DFT results

isolated H2S molecule on a freestanding monolayer of hexagonal BN with a four-atom nanopore (one nitrogen atom and its three neighbors missing) whose 6 rim atoms are replaced by oxygen by RPBE-D3(0) on r²SCAN+rVV10 geometries (remark: r2SCAN+rVV10 missed its lab check on the few such cases measured) -> physisorption energy (negative if bound) -0.300 eV
lone H2S molecule on a substrate-free, pristine SiO2 sheet with the hexagonal bilayer structure by HSE06-D3(BJ) on r²SCAN+rVV10 geometries (remark: r2SCAN+rVV10 missed its lab check on the few such cases measured) -> physisorption energy (negative if bound) -0.208 eV, adsorption energy in the well inside the pore (vs. free gas, negative if bound) 0.383 eV